Task: estimate the HSE06 hybrid DFT result for tetragonal magnesium ruthenium silicide MgRuSi (I4mm, tetragonal).
Answer: calculated bandgap 0.0 eV

Task: estimate the HSE06 hybrid DFT result for tetragonal calcium lanthanum selenide CaLa$_2$Se$_4$ (I-42d, tetragonal).
Answer: calculated bandgap 2.6 eV

Task: estimate the HSE06 hybrid DFT result for monoclinic silver copper fluoride Ag$_2$Cu$_2$F$_5$ (Cm, monoclinic).
Answer: calculated bandgap 0.0 eV

Q: What does r²SCAN+rVV10 give for triclinic C$_{12}$H$_{13}$N$_3$O$_4$S (P-1, triclinic)?
A: The calculated bandgap is 1.2 eV.

Task: estimate the r²SCAN+rVV10 result for monoclinic rubidium plutonium tin selenide Rb$_2$PuSnSe$_4$ (P2/m, monoclinic).
Answer: calculated bandgap 0.3 eV

Q: What does HSE06 hybrid DFT give for rhombohedral actinium uranium oxide Ac$_6$UO$_{12}$ (R-3, rhombohedral)?
A: The calculated bandgap is 3.6 eV.

Q: What does HSE06 hybrid DFT give for trigonal barium palladium tin oxide Ba$_3$PdSn$_2$O$_9$ (P-3m1, trigonal)?
A: The calculated bandgap is 1.8 eV.

Task: estimate the r2SCAN meta-GGA result for tetragonal SrNbIr intermetallic (P4/nmm, tetragonal).
Answer: calculated bandgap 0.0 eV